| Formula | Symmetry | Functional | Result |
|---|---|---|---|
| Ga2GeTe | Aem2, No. 39 | r²SCAN | mass per unit volume 5.302 g/cm^3; mean NN distance 2.500 Å; lattice parameter a 8.466 Å; lattice parameter b 8.435 Å; lattice constant c 11.92 Å |
| LaAuO2 | Pnnm, No. 58 | HSE06 | mass per unit volume 8.922 g/cm^3; mean NN distance 2.115 Å; lattice parameter a 5.573 Å; lattice parameter b 6.450 Å; lattice constant c 3.809 Å; mean first-shell distance at the O site 2.000 Å |